DFT results

At the r2SCAN level, the (110) surface of FeSi64 in P-43m (top layer FeSi16, then 16 Si, from the bulk band edges) shows an electron affinity (EA) of 4.43 eV.
According to DD-RSH-CAM, Ge on Si's site in α-quartz SiO2 in P3221 has an E(0/-2) - E_VBM of 9.30 eV and an E_CBM - E(0/-2) of 1.64 eV.
At the r2SCAN level, the (10-11) surface of CaGa2As2 in R-3m (ending in half a plane of Ca over As, from the bulk band edges) shows a VBM depth below vacuum of 2.59 eV.
According to r²SCAN+rVV10, CeRb2Br8 in C2/m has a convex hull distance ΔE_hull of 72 meV/atom, a cohesion energy of 3.13 eV atom⁻¹ and a ρ of 3.56 g/cm3.
At the r²SCAN with HSE06 band edges level, Sm on Sc's site in Sc3GaO6 in R-3 (remark: 4f levels left out) shows an E(+1/0) - E_VBM of 0.61 eV and a donor ionization energy (+1/0) of 5.65 eV.
According to HSE06, the (010) surface of Sr2AgAs2O8 in C2/m (top layer a half-occupied layer of O, then Sr2AgAs2O4, from the bulk band edges) has a VBM depth below vacuum of 7.89 eV.
According to r2SCAN, the (111) surface of La2Cu3Ga in Fmmm (ending in 2 Cu over 2 La) has a direction-averaged surface stress (tensile positive) of 0.5 N/m.
At the r²SCAN+rVV10 level, the (001) surface of monoclinic InSe (top layer Se, then In) shows an E_surf of 0.24 J m⁻².